Simulation summary

According to DD-PBE0 on HSE06 geometries, a pair made of a substitutional Sc impurity at the Ga site and an interstitial F atom in α-GaN (charge 0, spin 1/2, about Cs symmetry, nucleus: Ga with 4 N at 1.94 to 1.95 Å, 4.15 Å from the atom with the most spin, mean of 2 alike) (remark: this charge is never the stable one) has a quadrupole coupling eQVzz/h of ⁶⁹Ga of -1.17 MHz and a net spin on the atom (in its Voronoi cell) of 0.003 electrons.